Calculated properties

At the PBEsol+D3(BJ) level, PbCsCl2Br perovskite (#123) shows a lowest zone-center optical phonon frequency (negative if imaginary) of -36.19 cm-1. According to rev-vdW-DF2, CdPbO2 (P4mm) (on the lattice of MgPbO2) has a mean nearest-neighbour distance of 2.260 Å and a Cd-site bond length averaged over the 4 nearest neighbours of 2.207 Å. At the LDA level, GeSi2 (P3m1) (-2.4% biaxial strain in the (11-20) plane) (remark: without LO-TO splitting) shows an ω_max(Γ) of 514 cm-1. According to rigid-ion Morse (force field), ordered Ge0.25Si0.75O2 (#5) (-0.5% uniaxial strain along [010]) has a strain energy of 0.045 meV per atom and a uniaxial normal stress (compression negative) of -0.201 GPa. According to PBEsol, Co5Pd3SiGe3 (P3m1) (on the lattice of Co5Ni3SiGe3) has a net magnetization of 0.08 μB per atom. At the MACE-MPA-0 (machine-learned potential) level, IrScCaSrO6 (#216) shows a formation enthalpy of -2.49 eV per atom. According to PBE, In3Te2S (#164) (-0.75% biaxial strain in the (0001) plane) has a mean atomic volume of 28.2 Å3/atom. In experiments on SnO2 (P42/mnm), the formation enthalpy is -577.6 kJ/mol (298 K). According to rSCAN, SnO2 (C2221) (remark: doubtful: it includes the strain energy of another functional's geometry) has a formation enthalpy of -1.42 eV per atom. According to r2SCAN, MoTi3Si2C6 (#5) has a mean atomic volume of 12.1 Å3/atom. At the HSE06@PBE level, Tl6NbAsSe8 (P-43m) (-2% biaxial strain in the (001) plane) shows a calculated Eg^dir of 1.597 eV. At the PBEsol level, InAlP2 (P3m1) shows a mean atomic volume of 22.8 Å3/atom. Measurements on ZnSe (stilleite, cubic, F-43m) find a density of 5.263 g/cm³ (298 K, X-ray cell volume). According to PBE+D3(BJ), ZnSe (#129) has a theoretical density of 5.567 g/cm^3, a mean nearest-neighbour distance of 2.519 Å, an a of 4.072 Å, a cell length c of 5.192 Å and a smallest separation between any zinc atom and another atom of 2.519 Å. According to CHGNet 0.3.0 (machine-learned potential), zinc-blende InAs (F-43m) (+1.8% shear strain between [001] and [110]) has a strain energy of 0.300 meV per atom and a τ of 0.151 GPa. According to r2SCAN, AlCuAg (#107) (at 16 GPa) has a density of states within about 0.2 eV of the Fermi energy of 0.196 states/eV per atom and a mean Fermi speed of 11.64 10⁵ m/s. According to PBEsol, NbRhCoAg (Pmmm) (+1% biaxial strain in the (001) plane) has a density of states within about 0.2 eV of the Fermi energy of 0.262 states/eV per atom, a mean Fermi speed of 3.685 10⁵ m/s, a strain energy of 2.781 meV per atom and a ⟨σ∥⟩ (tension positive) of 3.316 GPa. At the PBEsol level, VTi2CrC4 (#12) (-1.6% biaxial strain in the (100) plane) shows a mean atomic volume of 8.9 Å3/atom.